Computed values

Hf3Ru4Sb (R-3m) by SevenNet-0 (machine-learned potential) → V/N 17 Å³ per atom
La2AgAuIn4 (Amm2) by LDA → density of states within about 0.2 eV of the Fermi energy 0.478 states/eV per atom
In5CN4 (I4/m), +1.5% biaxial strain in the (110) plane by r2SCAN → V/N 13 Å³ per atom
AuIrZr₂ (Pmc2₁, orthorhombic) by TASK → density of states within about 0.2 eV of the Fermi energy 0.521 states/eV per atom
AsBr₂Pb₄Sb (I4̄m2, tetragonal), +1.5% isotropic strain within the (001) plane by PBEsol → energy relative to the unstrained structure 4.177 meV/atom, half-trace of the in-plane stress tensor (compression negative) 1.471 GPa
CuAl2-type BCr₂, at 4.5 GPa by HSE06 → calculated bandgap energy 0.0 eV [expt.: BCr2 (tetragonal, I4/mcm) at ambient pressure: band gap 0 eV (metallic, no gap)]
BiNp (Fm3̄m, cubic) by MACE-MPA-0 (machine-learned potential) (remark: doubtful: the cell is unstable against strain in DFT) → G_VRH 29.16 GPa, modulus of elasticity (Hill average) 73.48 GPa, c11 135.7 GPa, c12 8.66 GPa, c44 16.27 GPa, νH 0.260
Al₄Bi₂GaInSb₄ (Cm, monoclinic) by PET-OMAD-S (machine-learned potential) (remark: without LO-TO splitting) → highest optical phonon frequency at Γ 313 cm^-1
PtSe₃SnTe₃Zr (Cm, monoclinic), +0.8% isotropic strain within the (100) plane by r2SCAN+rVV10 → density of states within about 0.4 eV of the Fermi energy 0.190 states/eV per atom
Co2B (I4/mcm) by HSE06 → heat of formation -0.1 eV atom⁻¹
K2BaSnI6 (R3), at 2 GPa by vdW-DF-C09 → calculated bandgap energy 2.9 eV
antiperovskite AlCLu₃ (Pm3̄m, cubic), fixed Lu₃TlC cell by r2SCAN (remark: without LO-TO splitting) → highest optical phonon frequency at Γ 398 cm^-1
CoGa₅Hf (P4/mmm, tetragonal) by HSE06 → heat of formation -0.3 eV atom⁻¹
Bi₂Eu₂OYb₂ (I4/mmm, tetragonal), +4.5% isotropic strain within the (001) plane by HSE06 (remark: 4f moments left out) → magnetic moment per atom 2.0 μB/atom
CdK₄Sn₂Zn (C2/m, monoclinic) by MACE-MPA-0 (machine-learned potential) → softest optical mode frequency at q = 0 (negative if unstable) 41.87 cm^-1
Li₆O₆U (R3̄m, rhombohedral), +3% biaxial strain in (0001), no Poisson relaxation by PBEsol → energy relative to the unstrained structure 12.30 meV/atom, half-trace of the in-plane stress tensor (compression negative) 5.434 GPa
Hg₃MgS₂Se₂ (R3̄m, rhombohedral) by r2SCAN → V/N 22 Å³ per atom
As₂Cd (I4₁22, tetragonal), +2% isotropic strain within the (110) plane by mBEEF → median of the energy distribution of optical transitions 3.237 eV, energy relative to the unstrained structure 4.989 meV/atom, half-trace of the in-plane stress tensor (compression negative) 1.751 GPa
V6MoRu (P4/mmm) by r2SCAN → V/N 13 Å³ per atom
InGaMgO4 (R3m), -1.6% biaxial strain in the (0001) plane by LDA → V/N 11 Å³ per atom
Ge₂Mn (I4/mmm, tetragonal) by HISS (remark: doubtful) → G_VRH 23.38 GPa, modulus of elasticity (Hill average) 62.29 GPa, c11 84.17 GPa, c12 37.13 GPa, c13 53.55 GPa, c33 116.7 GPa
CaO₈Ti₄Zn (Amm2, orthorhombic) by MACE-MPA-0 (machine-learned potential) → V/N 11 Å³ per atom
Co₅CuNi₂ (Cmmm, orthorhombic) by LDA → bulk modulus 254 GPa
Mg₂Y₃ (P4/mmm, tetragonal), at 1.5 GPa by PBEsol → V/N 27 Å³ per atom